First-principles data

rev-vdW-DF2 gives 4H-SnS2 (P63mc) (at 4 GPa) a median energy of the optical transitions of 4.606 eV.

DFT-LDA gives SbSeBr (P3m1, trigonal) a median energy of the optical transitions of 3.391 eV.